Simulation summary

Compound & Space group & System & Theory & Remark & Mean density of states in a window of roughly ±0.4 eV centred on E$_F$ [states/eV per atom] \\
\hline
antifluorite diiridium phosphide & - & neutral P self-interstitial, 24-site supercell & GGA-PBE & - & 0.236 \\
InCu$_3$O$_2$ & R$\bar{3}$m, rhombohedral & - & revPBE & - & 0.110 \\
SrCaMg$_4$ & P6$_3$mc, hexagonal & - & r²SCAN & doubtful & 0.683 \\
Sn2Si3C2Ge3 & Cm & neutral Sn-on-Ge antisite (next to 3 Si), 30-atom cell & LDA & - & 0.179 \\
Nb2AsP & Imm2 & Te substituting for P, 1 in 9 & GGA-PBE & doubtful: the average over energy may be far from the value at the Fermi level itself, and can even change the other way & 0.296 \\
Si2CGe & P-4m2 & - & GGA-PBE & - & 0.195 \\
Sr2Ni2SiGe & Pmm2 & neutral Ni vacancy (next to 1 Ge and 2 Si), 24-atom cell & GGA-PBE & - & 0.775 \\
NbWSe$_4$ & P$\bar{6}$m2, hexagonal & neutral antisite W on the Se sublattice (next to 3 Nb), 24-site supercell & LDA & - & 0.230 \\